DFT results

According to r²SCAN, InNbO3 (space group No. 221) has a ΔHf of -2.15 eV/atom.
According to r2SCAN+U, CuCoInO4 (space group No. 2) has a ΔHf of -1.26 eV/atom.